{"formula": "reaction SiF* + H* → HF* + Si* on Mo(110)", "xc": "harmonic transition-state theory on rev-vdW-DF2", "remark": "this method missed its lab check on barriers", "lg(k_f/s⁻¹) at 200 °C, site-normalised, unit coverages": -12.8, "lg(k_f/s⁻¹) at 300 °C, site-normalised, unit coverages": -8.2, "lg(k_f/s⁻¹) at 400 °C, site-normalised, unit coverages": -4.9, "lg(k_rev/s⁻¹) at 300 °C, site-normalised, unit coverages": 7.5}